Calculated properties

Q: What does r²SCAN give for Y₆P₃TeS₂ (C2/m) (+2.25% shear strain between [100] and [010]) (remark: without LO-TO splitting)?
A: The top zone-centre optical mode is 347 cm-1.